rearranged form of amorphous InGaZnO4 with OH, then modified (OH replaced by F: 6.9 per nm²), recoil ejection of GaF from the surface, kick along the outward normal to the group GaF as a whole with ligands that it shared with its neighbours, which has 3 Ga-O, 1 Ga-F and 1 F-In bonds to the surface and whose Ga lies 1.70 Å below the highest atom, 1.16 nm² cell at 0 K / r2SCAN molecular dynamics (remark: not checked against measurements; it passes close to another atom; a learned potential made the glass; the threshold for a recoil of one of its atoms alone could be quite different) / threshold recoil energy for ejection of Ga as GaFO 13.8 eV
initially adsorbate-free Mo(100) slab with S added at an areal density of 10.1 nm⁻², recoil ejection of S from the surface, primary knock-on atom S in the topmost position, 4 S–Mo bonds to the slab, directed along the normal toward vacuum, 0.79 nm² cell, 0 K / r2SCAN molecular dynamics (remark: this method missed its lab check on differences between elements' cohesive energies) / minimum recoil kinetic energy needed to escape the surface 5.53 eV / recoil-threshold to frozen-atom-removal energy ratio 1.02
clean Ge(100)-p(2×2) buckled-dimer surface after addition of 1.6 HF per nm², recoil ejection of GeF from the surface, 1.28 nm² cell, 0 K, initial velocity along the outward normal given to the whole GeF unit, which is anchored by 3 Ge-Ge bonds and whose Ge sits 1.68 Å below the top atom / r2SCAN molecular dynamics (remark: this method missed its lab check on differences between elements' cohesive energies; a weaker kick sends it skimming sideways, and might free it in the end; the threshold for a recoil of one of its atoms alone could be quite different) / minimum recoil kinetic energy needed to escape the surface 6.41 eV / recoil-threshold to frozen-atom-removal energy ratio 1.30
HCl-treated Si(110) (starting termination of one H per top Si, uptake of 0.8 HCl per nm²), recoil ejection of Cl from the surface, Cl coordinated to 1 Si of the surface, topmost atom 0.85 Å higher, Cl kicked straight out along the normal, lateral cell area 1.25 nm², 0 K / r2SCAN molecular dynamics (remark: this method missed its lab check on differences between elements' cohesive energies) / minimum recoil kinetic energy needed to escape the surface 5.05 eV / recoil-threshold to frozen-atom-removal energy ratio 1.22
a-HfO2 with 6.7 OH per nm², modified by swapping OH for Cl at 6.7 per nm², recoil ejection of HfCl4 from the surface, collective kick of the HfCl4 unit (shared ligands in) along the surface normal, outward, 2 Hf–O and 4 Cl–Hf bonds to the surface, Hf at −2.37 Å relative to the highest atom, 1.19 nm² cell, 0 K / r2SCAN molecular dynamics (remark: not checked against measurements; may be off, as the trajectory didn't conserve energy well; a learned potential made the glass; the threshold for a recoil of one of its atoms alone could be quite different) / minimum recoil kinetic energy needed to escape the surface 11.4 eV / recoil-threshold to frozen-atom-removal energy ratio 0.87
reconstructed a-SiO2 surface with free OH groups, further modified with 5.5 HF per nm², recoil ejection of OSiF2(OH) from the surface, OSiF2(OH) launched as a whole along the outward normal, its O having 1 bond to surface Si and lying 2.54 Å below the outermost atom, 1.45 nm² surface cell, T = 0 K / r2SCAN molecular dynamics (remark: not checked against measurements; may be off, as the trajectory didn't conserve energy well; a learned potential made the glass; the threshold for a recoil of one of its atoms alone could be quite different) / minimum recoil kinetic energy needed to escape the surface 14.0 eV / recoil-threshold to frozen-atom-removal energy ratio 1.85